compound; space group; functional; Eg,dir − Eg (HSE06+SOC) [eV]; Eg(HSE06) − Eg(HSE06+SOC) [eV]
anti-Ruddlesden–Popper Bi2Ca4O; -; HSE06 with spin-orbit coupling; 0.34; 0.57
GaNaSe2; I4/mcm, no. 140; HSE06 with spin-orbit coupling; 0.19; 0.03
Cu3AsS4; I-42m; HSE06 with spin-orbit coupling; 0.14; 0.01
BaCa2O3; P-3m1, no. 164; HSE06 with spin-orbit coupling; 0.20; 0.01
Pb4SnTe5; R-3m; HSE06 with spin-orbit coupling; 0.00; 0.80
ordered SnTe0.75Se0.25; P2/c, no. 13; HSE06 with spin-orbit coupling; 0.03; -0.14